rutile SnO2 in P42/mnm, Ga on Sn's site next to Sb on Sn's site, charge +1, spin 1/2, about Cs symmetry | r2SCAN on HSE06 geometries | total spin population on the Ga atoms: -0.01 electrons | total spin population on the O atoms: 1.03 electrons | total spin population on the Sb atoms: 0.00 electrons | total spin population on the Sn atoms: -0.02 electrons
wurtzite GaN in P63mc, Ge on Ga's site next to Mn on Ga's site, charge 0, spin 5/2, about C1 symmetry | DD-PBE0 on HSE06 geometries | total spin population on the Ga atoms: 0.11 electrons | total spin population on the Ge atoms: 0.01 electrons | total spin population on the Mn atoms: 4.53 electrons | total spin population on the N atoms: 0.35 electrons
β-Ga<sub>2</sub>O<sub>3</sub> in C2/m, W<sub>Ga</sub>, spin-1 defect with charge +1, at the gallium site surrounded by 6 oxygen atoms at an average of 2.00 Å, symmetry close to C1 | r2SCAN on HSE06 geometries | total spin population on the Ga atoms: 0.08 electrons | total spin population on the O atoms: 0.42 electrons | total spin population on the W atoms: 1.49 electrons
zinc-blende GaP, (V<sub>P</sub> + H<sub>i</sub>) complex, spin-1/2 center with charge -1, near-Cs symmetry | DD-PBE0 on HSE06 geometries | total spin population on the Ga atoms: 0.56 electrons | total spin population on the H atoms: 0.08 electrons | total spin population on the P atoms: 0.36 electrons